Computed values

niobium(II) sulfide (P3m1, #156), chromium atom occupying a niobium lattice site, 1 in 18
functional: PBEsol+DMFT
max. long-lived d moment (PM state): 3.904 μ_B
largest instantaneous d-electron local moment: 4.068 μ_B

CaNiPd₃Ga₆ (P6̄m2, #187)
functional: PBEsol+DMFT
max. long-lived d moment (PM state): 0.027 μ_B
largest instantaneous d-electron local moment: 0.960 μ_B
quasiparticle mass enhancement: 1.024

Ta₆MnFeIr₈ (Immm, #71)
functional: PBEsol+DMFT
max. long-lived d moment (PM state): 1.765 μ_B
largest instantaneous d-electron local moment: 2.561 μ_B

FeZn2 (I4/mmm), (110) surface, 7.3 Å film
functional: PBEsol+DMFT
max. long-lived d moment (PM state): 2.221 μ_B
largest instantaneous d-electron local moment: 2.488 μ_B

SrRu₂O₆ (P3̄1m, #162), manganese atom occupying a ruthenium lattice site, 1 in 6
functional: PBEsol+DMFT
max. long-lived d moment (PM state): 2.836 μ_B
largest instantaneous d-electron local moment: 3.071 μ_B

FeIr₄Al₃ (P4/mmm, #123)
functional: PBEsol+DMFT
max. long-lived d moment (PM state): 2.924 μ_B
largest instantaneous d-electron local moment: 3.055 μ_B

CoPd₂ (I4/mmm, #139)
functional: PBEsol+DMFT
max. long-lived d moment (PM state): 1.890 μ_B
largest instantaneous d-electron local moment: 2.003 μ_B

spinel nickel orthogermanate, selenium atom occupying a nickel lattice site, 25% Se
functional: PBEsol+DMFT
max. long-lived d moment (PM state): 1.846 μ_B
largest instantaneous d-electron local moment: 1.889 μ_B